| Crystal | System | Theory | Remark | C_Q (e²qQ/h) of ¹⁷O [MHz] |
|---|---|---|---|---|
| a-In–Ga–Zn–O with cation ratio In:Ga:Zn = 1:3:6 | O atom (bonded to 2 Ga and 2 Zn; 2.97 Å from the defect) at an O vacancy holding one H (charge +1; as H on metal; the missing O was bonded to 2 Ga and 2 Zn; nearest metals Zn at 1.8 Å, Ga at 1.9 Å, Ga at 2.4 Å, Zn at 2.4 Å and Ga at 3.5 Å) | LAK on r2SCAN geometries | such values missed their lab check; a learned potential made the glass | -2.21 |
| amorphous In-Zn-O with In:Zn = 5:1 | O atom (bonded to 4 In at 2.12 to 2.31 Å), defect-free, quenched sample 7 | r2SCAN with semicore states | such values missed their lab check; a learned potential made the glass | 2.84 |